Simulation summary

| crystal | symmetry | case | method | remark | surface energy [J/m2] |
|---|---|---|---|---|---|
| rhombohedral B2C6Rb3 | R-3m | (0001) facet | r2SCAN+rVV10 | - | 0.11 |
| monoclinic CsN3 | C2/m | (201) facet | r2SCAN+rVV10 | - | 0.27 |
| tetragonal HgPt3Th | I4/mmm | (001) facet | r2SCAN+rVV10 | - | 1.37 |
| cubic KPt2 | Fd-3m | (111) facet, alternate slab termination | PBE | - | 0.76 |
| tetragonal As2CsZn2 | I4/mmm | (001) facet, alternate slab termination | r2SCAN+rVV10 | - | 0.80 |
| tetragonal AcPtSi | I41md | (112) facet | r²SCAN | - | 1.00 |
| cubic PtSiSr | P213 | (100) facet | r²SCAN | - | 1.26 |
| cubic AgS | Fm-3m | (311) facet | r²SCAN | perhaps lowered by a distortion | 0.48 |
| hexagonal CsHg5Pd3 | P6/mmm | (0001) facet, alternate slab termination | r²SCAN | - | 0.41 |
| orthorhombic AsTeTi | Immm | (010) facet | r²SCAN | - | 0.49 |
| Hf2Ni | I4/mcm | (211) surface, no spin | r²SCAN | - | 2.02 |
| orthorhombic GeOYb3 | Pnma | (010) facet | r2SCAN+rVV10 | - | 1.08 |